DFT results

According to GGA-PBEsol, Fe5In (space group P4/mmm) has a calculated E$_{g}$ of 0.0 eV.